crystal & space group & system & method & Fermi-level density of states [per eV per atom] \\
\hline
2H-TaTe₂ & - & - & r2SCAN+rVV10 & 0.49 \\
MnNiSn & F-43m & - & r2SCAN+rVV10 & 0.59 \\
Ca2BiO4 & Pbam & - & r2SCAN & 0.306 \\
ScRe₃OsSi₂ & Amm2 & - & r2SCAN & 0.47 \\
Ni3O4 & C2/m & - & r2SCAN+U & 0.095 \\
CsFe2(PO4)2 & I-4 & - & r2SCAN & 0.767 \\
Ag₂V₂F₁₅ & P-1 & - & r2SCAN+U & 0.074 \\
Na₃Cr₅O₈ & R-3m & - & r2SCAN+U & 0.021 \\
Mg₅Tl & Cm & spin polarization neglected & r2SCAN & 0.36 \\
Tl₃Fe₄F₁₃ & I4/mmm & - & r2SCAN & 0.815 \\
Th₃Re₅Si₅ & Amm2 & - & r2SCAN & 0.52 \\
Co9H & I4/mmm & - & r2SCAN & 0.64 \\
V₂O₂F & C2/m & - & r2SCAN+rVV10 & 0.13 \\
Ca3Gd2Nb5N10 & R-3m & - & r2SCAN & 0.388 \\
La₄Fe₃O₁₂ & R-3 & - & r2SCAN+U & 0.17 \\
IrBi₂ & Pbcn & - & r2SCAN & 0.488 \\
BaCrO₃ & P6₃/mmc & - & r2SCAN+rVV10 & 0.38 \\
tetragonal CoS & P4/nmm & - & r2SCAN & 0.522 \\
CdZn₂InTe₄ & R3m & - & r2SCAN+rVV10 & 0.123 \\